{"formula": "rhombohedral Ti₂CN(101̄0) surface", "sg": "R3̄m, No. 166", "case": "4.3 Å film", "xc": "DFT-PBEsol", "mean density of states in a window of roughly ±0.2 eV centred on EF [states/eV per atom]": 0.564}